Computed values

r2SCAN+rVV10 predicts that phosphorus trioxide (P2<sub>1</sub>/c) has an electron effective mass m* of 2.20 m0. r2SCAN+U gives gaudefroyite (Ca<sub>4</sub>Mn<sub>3</sub>O<sub>3</sub>(BO<sub>3</sub>)<sub>3</sub>(CO<sub>3</sub>)) a μ<sub>0M</sub> of 0.49 T. HSE06 gives La2FePtO6 (P-1) a computed bandgap of 2.16 eV. r2SCAN+rVV10 predicts that Ba<sub>3</sub>Au<sub>2</sub>Bi<sub>4</sub> (C2/m) has a 5p-projected electron count per Ba site in the occupied bands of 6.0, a centre of gravity of the occupied Ba 5p states with respect to the Fermi energy of -14.16 eV, a 5d-projected electron count per Au site in the occupied bands of 9.8, a centre of gravity of the occupied Au 5d states with respect to the Fermi energy of -4.73 eV, a 6s-projected electron count per Bi site in the occupied bands of 1.8 and a centre of gravity of the occupied Bi 6s states with respect to the Fermi energy of -11.08 eV. r2SCAN predicts that RbKV<sub>2</sub>O<sub>6</sub> (C2/c) has an effective mass of electrons at an angle of 3° to the crystallographic c axis of 3.2 m0, a conduction-band effective mass along b of 7.4 m0 and an electron effective mass at 3° from the normal to the bc plane of 12 m0. r2SCAN gives Rh<sub>5</sub>Te<sub>8</sub> (P-3m1) a volume of 23.6 A^3/atom. r2SCAN predicts that the 193Ir Mössbauer spectrum of Zr<sub>2</sub>MnCoIr<sub>2</sub>Al<sub>2</sub> (P-4m2) has a mean isomer shift δ with respect to metallic iridium of 0.97 mm/s. r2SCAN gives calcium magnesium metasilicate (C2/c) a stiffness matrix element C<sub>11</sub> of 97.0 GPa, a stiffness matrix element C<sub>12</sub> of 75.2 GPa, a stiffness matrix element C<sub>13</sub> of 51.4 GPa, a stiffness matrix element C<sub>22</sub> of 126 GPa, a stiffness matrix element C<sub>23</sub> of 76.7 GPa and a stiffness matrix element C<sub>33</sub> of 290 GPa.